Computed values

Crystal, System, Method, Remark, ⁹¹Zr Fermi contact term A_iso [MHz]
monoclinic ZrO2, "complex of a nitrogen-on-oxygen substitution and a chlorine-on-oxygen substitution (NO–ClO), charge -1, spin 1/2, on the O site with 4 Zr at a mean 2.21 Å and the O site with 3 Zr at a mean 2.09 Å, about C1 symmetry, nucleus: Zr with 6 O at 2.10 to 2.28 Å and 1 Cl at 2.42 Å, with the most spin", HSE06, "hardly checked against measurements for such a metal; much of the isotropic part may be the PAW potential's error; the isotropic part is numerically unsure by about 3 MHz; the orbital term is left out, and may be large; the isotropic part lacks core polarization", 61.6